Computed values

crystal  symmetry  functional  result
W2Na3O7  Cmc2_1  r2SCAN+rVV10  least plasma energy over polarisations 0.60 eV; ratio of the second-greatest to the greatest of the three principal plasma energies 0.99; share of sunlight that a flat surface absorbs 67 %; transmittance of daylight through a film 10 nm thick 96 %; plasmonic quality −ε1/ε2 at 633 nm 0.00; reflectance at 633 nm 6 %
tin monoarsenide (SnAs)  C2/m  r2SCAN+rVV10  density 5.76 g/cm³; energy above competing phases 11 meV/atom; cohesive energy 3.35 eV/atom
GaCsP2  P2_1/c  r2SCAN  shear modulus 17 GPa; Young's modulus 45 GPa
U2Mo2C3  C2/m  PBEsol  shear modulus 115 GPa; Young's modulus 289 GPa